When ordered Hg0.75Zn0.25Te [Pmm2] is calculated with r2SCAN meta-GGA, the relative energy E_rel (reference: I-42m ordering) is 2.993 meV per atom. We ran AM05 on MgIn2SnAs4 [Aem2] (remark: doubtful: it includes the strain energy of another functional's geometry) and found that its relative energy E_rel (reference: I-42m ordering) is 10.28 meV per atom. We ran r2SCAN meta-GGA on Ag1 Al2 Cu1 Se4 [Pmm2] and found that its relative energy E_rel (reference: I-42m ordering) is -1.180 meV per atom. We ran PBEsol+D3(BJ) on Br4 Hg1 Li2 [I-4] (remark: doubtful: it includes the strain energy of another functional's geometry) and found that its relative energy E_rel (reference: I-42m ordering) is -2.201 meV per atom. When BeCu2PbSe4 [Ama2] is calculated with HSE06 hybrid DFT (remark: doubtful: it includes the strain energy of another functional's geometry), the relative energy E_rel (reference: I-42m ordering) is 22.93 meV per atom. We ran DFT-LDA on Ag1 Al1 Mg2 S4 [Aem2] (remark: doubtful: it includes the strain energy of another functional's geometry) and found that its relative energy E_rel (reference: I-42m ordering) is 24.34 meV per atom. When Cu2CdGeSe4 [Aem2] is calculated with DFT (PBEsol), the relative energy E_rel (reference: I-42m ordering) is 16.63 meV per atom. We ran SCAN0 on Cd1 Cu2 Ge1 S4 [P1] (remark: doubtful: it includes the strain energy of another functional's geometry) and found that its relative energy E_rel (reference: I-42m ordering) is 20.72 meV per atom.